First-principles data

## Hg9Se (space group #166)
the learned potential PET-MAD, at its own relaxed structure and not DFT's results
MLIP-relaxed volume: 27.02 A^3/atom
energy of formation from structural optimisation using only a machine-learning force field: -0.024 eV atom⁻¹
ML-predicted energy above hull at the ML-relaxed geometry: 29 meV/atom

## Sc3Pd2Bi3 (space group P3m1)
the learned potential PET-MAD, at its own relaxed structure and not DFT's results
MLIP-relaxed volume: 23.99 A^3/atom
energy of formation from structural optimisation using only a machine-learning force field: -0.880 eV atom⁻¹
ML-predicted energy above hull at the ML-relaxed geometry: 29 meV/atom

## LaY2Pd (space group #123)
a learned potential, which relaxed it where DFT didn't results
MLIP-relaxed volume: 27.66 A^3/atom
energy of formation from structural optimisation using only a machine-learning force field: -0.430 eV atom⁻¹
ML-predicted energy above hull at the ML-relaxed geometry: 49 meV/atom

## Ti2CuB2 (space group #187)
a learned potential, which relaxed it where DFT didn't results
MLIP-relaxed volume: 11.37 A^3/atom
energy of formation from structural optimisation using only a machine-learning force field: -0.508 eV atom⁻¹
ML-predicted energy above hull at the ML-relaxed geometry: 167 meV/atom

## Be4Al2B3 (space group #164)
a learned potential, which relaxed it where DFT didn't results
MLIP-relaxed volume: 9.54 A^3/atom
energy of formation from structural optimisation using only a machine-learning force field: 0.006 eV atom⁻¹
ML-predicted energy above hull at the ML-relaxed geometry: 92 meV/atom

## LaNiC (space group #123)
a learned potential, which relaxed it where DFT didn't results
MLIP-relaxed volume: 17.56 A^3/atom
energy of formation from structural optimisation using only a machine-learning force field: -0.236 eV atom⁻¹
ML-predicted energy above hull at the ML-relaxed geometry: 88 meV/atom

## La2NiI2 (space group #164)
a learned potential, which relaxed it where DFT didn't results
MLIP-relaxed volume: 33.59 A^3/atom
energy of formation from structural optimisation using only a machine-learning force field: -1.034 eV atom⁻¹
ML-predicted energy above hull at the ML-relaxed geometry: 97 meV/atom

## LuMg2Ga2 (space group I4/mmm)
a learned potential, which relaxed it where DFT didn't results
MLIP-relaxed volume: 20.67 A^3/atom
energy of formation from structural optimisation using only a machine-learning force field: -0.303 eV atom⁻¹
ML-predicted energy above hull at the ML-relaxed geometry: 73 meV/atom

## YZr2 (space group #191)
a learned potential, which relaxed it where DFT didn't results
MLIP-relaxed volume: 25.23 A^3/atom
energy of formation from structural optimisation using only a machine-learning force field: 0.073 eV atom⁻¹
ML-predicted energy above hull at the ML-relaxed geometry: 73 meV/atom

## AuZrTe5 (space group #11)
a learned potential, which relaxed it where DFT didn't results
MLIP-relaxed volume: 30.28 A^3/atom
energy of formation from structural optimisation using only a machine-learning force field: -0.424 eV atom⁻¹
ML-predicted energy above hull at the ML-relaxed geometry: 67 meV/atom

## LaRh4Pt3As3 (space group #187)
the learned potential PET-MAD, at its own relaxed structure and not DFT's results
MLIP-relaxed volume: 16.70 A^3/atom
energy of formation from structural optimisation using only a machine-learning force field: -0.461 eV atom⁻¹
ML-predicted energy above hull at the ML-relaxed geometry: 279 meV/atom

## KPdSb (space group P63/mmc)
a learned potential, which relaxed it where DFT didn't results
MLIP-relaxed volume: 29.62 A^3/atom
energy of formation from structural optimisation using only a machine-learning force field: -0.324 eV atom⁻¹
ML-predicted energy above hull at the ML-relaxed geometry: 232 meV/atom

## Ca3Y5As4 (space group #166)
a learned potential, which relaxed it where DFT didn't results
MLIP-relaxed volume: 30.40 A^3/atom
energy of formation from structural optimisation using only a machine-learning force field: -1.131 eV atom⁻¹
ML-predicted energy above hull at the ML-relaxed geometry: 53 meV/atom

## HfNbRhH2 (space group #107)
a learned potential, which relaxed it where DFT didn't results
MLIP-relaxed volume: 11.37 A^3/atom
energy of formation from structural optimisation using only a machine-learning force field: -0.457 eV atom⁻¹
ML-predicted energy above hull at the ML-relaxed geometry: 76 meV/atom

## LaLu5Pd4 (space group P4/mmm)
a learned potential, which relaxed it where DFT didn't results
MLIP-relaxed volume: 22.30 A^3/atom
energy of formation from structural optimisation using only a machine-learning force field: -0.762 eV atom⁻¹
ML-predicted energy above hull at the ML-relaxed geometry: 23 meV/atom

## IrO2 (space group #60)
a learned potential, which relaxed it where DFT didn't results
MLIP-relaxed volume: 10.37 A^3/atom
energy of formation from structural optimisation using only a machine-learning force field: -0.808 eV atom⁻¹
ML-predicted energy above hull at the ML-relaxed geometry: 75 meV/atom

## In2N (space group #156)
a learned potential, which relaxed it where DFT didn't results
MLIP-relaxed volume: 19.14 A^3/atom
energy of formation from structural optimisation using only a machine-learning force field: 0.055 eV atom⁻¹
ML-predicted energy above hull at the ML-relaxed geometry: 80 meV/atom

## ScMgSbTe (space group P3m1)
a learned potential, which relaxed it where DFT didn't results
MLIP-relaxed volume: 25.65 A^3/atom
energy of formation from structural optimisation using only a machine-learning force field: -1.003 eV atom⁻¹
ML-predicted energy above hull at the ML-relaxed geometry: 64 meV/atom

## Nb6Sn2B (space group #189)
a learned potential, which relaxed it where DFT didn't results
MLIP-relaxed volume: 17.44 A^3/atom
energy of formation from structural optimisation using only a machine-learning force field: -0.338 eV atom⁻¹
ML-predicted energy above hull at the ML-relaxed geometry: 56 meV/atom

## Ca2CuGaTe (space group #160)
a learned potential, which relaxed it where DFT didn't results
MLIP-relaxed volume: 25.16 A^3/atom
energy of formation from structural optimisation using only a machine-learning force field: -0.838 eV atom⁻¹
ML-predicted energy above hull at the ML-relaxed geometry: 129 meV/atom

## AgLaS (space group P4/nmm)
the learned potential PET-MAD, at its own relaxed structure and not DFT's results
MLIP-relaxed volume: 24.59 A^3/atom
energy of formation from structural optimisation using only a machine-learning force field: -1.437 eV atom⁻¹
ML-predicted energy above hull at the ML-relaxed geometry: 175 meV/atom

## La2SiHI (space group #12)
a learned potential, which relaxed it where DFT didn't results
MLIP-relaxed volume: 25.60 A^3/atom
energy of formation from structural optimisation using only a machine-learning force field: -1.013 eV atom⁻¹
ML-predicted energy above hull at the ML-relaxed geometry: 49 meV/atom

## Li2BeThO4 (space group #121)
the learned potential PET-MAD, at its own relaxed structure and not DFT's results
MLIP-relaxed volume: 9.86 A^3/atom
energy of formation from structural optimisation using only a machine-learning force field: -2.929 eV atom⁻¹
ML-predicted energy above hull at the ML-relaxed geometry: 126 meV/atom

## HfTaIn5Te (space group #129)
a learned potential, which relaxed it where DFT didn't results
MLIP-relaxed volume: 24.45 A^3/atom
energy of formation from structural optimisation using only a machine-learning force field: -0.171 eV atom⁻¹
ML-predicted energy above hull at the ML-relaxed geometry: 72 meV/atom

## AgSn4Sb4P (space group #160)
a learned potential, which relaxed it where DFT didn't results
MLIP-relaxed volume: 25.55 A^3/atom
energy of formation from structural optimisation using only a machine-learning force field: 0.054 eV atom⁻¹
ML-predicted energy above hull at the ML-relaxed geometry: 90 meV/atom

## CuSi3P2 (space group #119)
a learned potential, which relaxed it where DFT didn't results
MLIP-relaxed volume: 18.38 A^3/atom
energy of formation from structural optimisation using only a machine-learning force field: -0.060 eV atom⁻¹
ML-predicted energy above hull at the ML-relaxed geometry: 109 meV/atom

## Li2BiSe2Br (space group #164)
a learned potential, which relaxed it where DFT didn't results
MLIP-relaxed volume: 22.54 A^3/atom
energy of formation from structural optimisation using only a machine-learning force field: -1.078 eV atom⁻¹
ML-predicted energy above hull at the ML-relaxed geometry: 19 meV/atom

## KNa2Te3 (space group #63)
a learned potential, which relaxed it where DFT didn't results
MLIP-relaxed volume: 34.92 A^3/atom
energy of formation from structural optimisation using only a machine-learning force field: -0.850 eV atom⁻¹
ML-predicted energy above hull at the ML-relaxed geometry: 52 meV/atom

## LuFeScN3 (space group #44)
a learned potential, which relaxed it where DFT didn't results
MLIP-relaxed volume: 11.24 A^3/atom
energy of formation from structural optimisation using only a machine-learning force field: -1.244 eV atom⁻¹
ML-predicted energy above hull at the ML-relaxed geometry: 159 meV/atom

## BaMgPdH5 (space group #38)
a learned potential, which relaxed it where DFT didn't results
MLIP-relaxed volume: 11.49 A^3/atom
energy of formation from structural optimisation using only a machine-learning force field: -0.337 eV atom⁻¹
ML-predicted energy above hull at the ML-relaxed geometry: 120 meV/atom

## Li2MgIrSi (space group R3m)
the learned potential PET-MAD, at its own relaxed structure and not DFT's results
MLIP-relaxed volume: 14.25 A^3/atom
energy of formation from structural optimisation using only a machine-learning force field: -0.463 eV atom⁻¹
ML-predicted energy above hull at the ML-relaxed geometry: 9 meV/atom

## Ni2Pd2Be3Al (space group #123)
a learned potential, which relaxed it where DFT didn't results
MLIP-relaxed volume: 10.65 A^3/atom
energy of formation from structural optimisation using only a machine-learning force field: -0.570 eV atom⁻¹
ML-predicted energy above hull at the ML-relaxed geometry: 61 meV/atom